Computed values

With HSE06 + spin-orbit coupling, we obtain for MgHgSn2P4 (I-4) an undoped electrical conductivity over relaxation time at 900 K of 0.0014 ×10¹⁸ per Ω m s.
Calculations on cubic Rb3BiO3 (P2_13) with r²SCAN yield a maximum squared thickness-shear coupling factor of 1.4 %, a maximum effective transverse piezoelectric coefficient e31,f of 0.10 C/m2 and an energy-harvesting figure of merit FOM_max of 0.16 GPa.